Calculated properties

Ta2WSiC4 (P3m1) / PET-OMAD-S (machine-learned potential) / Hill-averaged shear modulus G_H 70.85 GPa / Young's modulus (Voigt–Reuss–Hill average) 192.4 GPa / C11 330.3 GPa / C12 160.2 GPa / C13 161.3 GPa / C33 410.8 GPa
Co10Cu2MoW3 (P4/mmm), at 2.5 GPa / DFT (PBEsol) (remark: doubtful: a reported test of magnetic order or of stability may not show what is said of it) / highest spin magnetic moment among all atomic sites 0.603 μ_B
Mg4LaIn3 (P4/mmm) / r2SCAN meta-GGA / density 4.577 g cm⁻³ / mean nearest-neighbour distance 2.938 Å / lattice parameter a 4.715 Å / c-axis length 9.474 Å / average first-shell bond length around the In site 2.859 Å
Cu2Ta (I4/mmm) / RPA@r2SCAN / formation enthalpy 0.1 eV atom⁻¹
Tl3SeO3F3 (R3m) / SevenNet-0 (machine-learned potential) (remark: without LO-TO splitting) / highest optical phonon frequency at Γ 717 cm^-1
brookite titanium dioxide, +1.5% axial strain along [100] at fixed cross-section / B3PW91 / theoretical VBM–CBM gap 4.0 eV; vs experiment: unstrained TiO2 (brookite, Pbca): band gap 3.0 eV
MnFe2Pt2Co5 (P4mm) / vdW-DF2 (remark: doubtful: it includes the strain energy of another functional's geometry) / formation enthalpy 0.0 eV atom⁻¹
Cu2NiIr3 (P4mm) / BLYP / electronic DOS in a window of about ±0.2 eV centered on the Fermi energy 0.978 states/eV per atom